Simulation summary

Zn2AuYGe (space group I4mm) by HSE06 hybrid DFT (remark: doubtful: it includes the strain energy of another functional's geometry) => enthalpy of formation -0.60 eV atom⁻¹
TiLa2CaO6 (space group R-3) by HSE06 hybrid DFT => mean atomic volume 13.6 Å³/atom
SnTi2HfC4 (space group P3m1) by DFT (PBEsol) => bulk elastic modulus 154 GPa
HfLaAs2 (space group R-3m) by r2SCAN meta-GGA => calculated E_gap 0.00 eV